1. a-InZnO (In:Zn = 5:1), O atom (bonded to 4 In; 3.17 Å from the defect) at an O vacancy with one H 2.3 Å away (charge -1; as H on metal; the missing O was bonded to 1 In and 2 Zn; the metals nearest to the vacant site are Zn at 1.5 Å, Zn at 1.6 Å, In at 1.8 Å, In at 3.0 Å and In at 3.7 Å): LAK on r2SCAN geometries (remark: such values missed their lab check; a learned potential made the glass; it may ionize in a larger cell; metals trap two of the electrons, and in HSE06 such forms are almost never as stable as charge +1) quadrupole coupling C_Q of ¹⁷O 1.76 MHz
2. sublimation 1/2 Zr2(C7H17N2O)2(OiPr)6(s) → ZrC16H38N2O4(g) (C7H17N2O has SMILES CN(C)CC([O-])CN(C)C), molecular crystal in C2/c with Z = 4 in the primitive cell, ordered approximant of a disordered structure: rev-vdW-DF2 (remark: this method missed its lab check on differences between like compounds; this functional's sublimation energies depend on the pseudopotentials) static sublimation energy (no vibrations) 174.5 kJ/mol, sublimation enthalpy at 298 K (estimated as the static energy minus 2RT) 169.6 kJ/mol
3. first-order saddle point on the gas-phase protolysis pathway from Mo(OH)$_2$F$_4$ + H$_2$O to Mo(OH)$_3$F$_3$ + HF, on the S = 0 spin surface: ωB97X-D3(BJ) H-F distance (forming bond) 1.08 Å, H-F Mayer bond order (forming bond) 0.58
4. interstitial H near the interface of SiO2 on Si(001) (model 2), 1.4 Å into the Si from interface 1, bonded to 2 Si at charge +1, bonded to 1 Si at charge -1: HISS (remark: one site in one model; includes a wider rearrangement of the stack; the same calculation in HSE06 missed its lab check) effective correlation energy U (charge 0) 0.59 eV
5. Si(110), with one H on each top Si atom, etch step (*Si)(*SiH)2Si• + CCl4(g) → (*Si)(*SiH)2SiCl + CCl3(g) (the dangling bond taking Cl from CCl4), 1.25 nm² cell: r2SCAN+rVV10 (remark: its k-points omit Γ, so the gap may be too wide) highest occupied level of the slab (before the step, relative to vacuum) -5.07 eV, lowest unoccupied level of the slab (before the step, relative to vacuum) -3.87 eV, highest occupied level of the slab (after the step, with any gaseous product gone, relative to vacuum) -5.47 eV, lowest unoccupied level of the slab (after the step, with any gaseous product gone, relative to vacuum) -3.39 eV
6. gas-phase oxidative addition Ir(hfac)(CO)$_2$ + SiH$_2$Cl$_2$ → IrH(SiHCl$_2$)(hfac)(CO)$_2$, hfac: hexafluoroacetylacetonate: ωB97X-D3(BJ) Hirshfeld charge on the Ir in the first reactant 0.10 e, Si-H distance (reacting bond in the second reactant) 1.47 Å, Si-H Mayer bond order (reacting bond in the second reactant) 0.94, Hirshfeld charge on the Si in the second reactant 0.35 e
7. a-GaZnO (Ga:Zn = 5:1), O atom (bonded to 2 Ga and 1 Zn; 2.70 Å from the defect) at an O vacancy with one H 2.9 Å away (charge -1; as H on metal; the missing O was bonded to 3 Ga; the metals nearest to the vacant site are Ga at 1.5 Å, Ga at 1.6 Å, Ga at 2.1 Å, Ga at 3.1 Å and Ga at 3.5 Å): LAK on r2SCAN geometries (remark: such values missed their lab check; a learned potential made the glass; metals trap two of the electrons) quadrupole coupling C_Q of ¹⁷O 5.16 MHz
8. bilayer of H-MoSeTe (Se-Mo-Te from the bottom) in AbA CaC stacking, stacking sequence read from the bottom up, capital letters denote anions: rev-vdW-DF2 (remark: not checked against measurements) theoretical band gap 0.72 eV
9. amorphous SiO2 on amorphous InGaZnO4, O atom (bonded to 1 Ga at 1.89 Å, 1 Zn at 2.07 Å and 1 In at 2.07 Å; 2.8 Å from the defect's centre; 2.5 Å into the amorphous InGaZnO4 from the interface) at an O vacancy with added N (charge -1; at the interface) in a stack: HSE06 ΔSCF (remark: atoms' shifts narrowly missed their lab check; one small model of the interface; includes a wider rearrangement of the stack) core-level O 1s binding-energy shift (relative to the same atom without the defect) -0.46 eV
10. Sb-doped Zn$_2$SnO$_4$ (P$_{4122}$), 12.5% Sb_Zn, 3.1×10²¹ cm⁻³, ordered neutral dopants, site CN = 4 (O neighbors), undoped-host lattice (r2SCAN), site sym. 2, w/o SOC: LAK on r2SCAN geometries (remark: not checked against measurements; its carriers are neither clearly free nor bound) theoretical mean energy of the impurity band in the gap (above the valence band edge) 1.17 eV, theoretical bottom of the impurity band in the gap (above the valence band edge) 0.28 eV, theoretical top of the impurity band in the gap (above the valence band edge) 1.60 eV, filling of the impurity band in the gap 100 %, share on Sb of the impurity band in the gap 30 %, share on Sb's neighbors of the impurity band in the gap 48 %
11. wurtzite gallium mononitride, cadmium–silicon complex (Cd$_\text{Ga}$–Si$_\text{Ga}$), charge 0, C1 symmetry, local vibrational mode: the 8th highest of 10 found about its light atoms, in a phonon gap: r²SCAN (remark: its lab check passed, but had no case like this; the defect has a further local mode, which wasn't calculated) isotope shift of the harmonic wavenumber (³⁰Si in place of ²⁸Si at the defect's Si) -5.9 cm-1
12. hydroxyl-terminated α-Al$_2$O$_3$(0001) at a bridging OH coverage of 15.3 nm⁻², W atom (in Cl4W; bonded to 4 Cl, and to O of the surface) of the adsorbed product of the step O-H* + WCl5 → O-WCl4* + HCl, coverage 0.73 × 10¹⁴ cm⁻²: r2SCAN ΔSCF on r2SCAN+rVV10 geometries (remark: not checked against measurements; the product may have lower forms; less sure, as electrons probably drifted into a level that the hole pulls down; about the mean of a spin-split line; less sure for a transition metal in a compound) core-level W 4f7/2 binding-energy shift (relative to W bonded to 6 F in gaseous WF6) -6.68 eV, final-state (screening) part of the W 4f7/2 shift (relative to W bonded to 6 F in gaseous WF6) -2.01 eV